{"compound": "Zr3Au2In", "space_group": "P4/mmm", "system": "uniaxial [001] strain of -1%", "method": "LDA", "atomic volume [Å³/atom]": 19.3}
{"compound": "Co2Fe5Pd", "space_group": "Imm2", "method": "PBEsol", "theoretical band-gap energy [eV]": 0.00}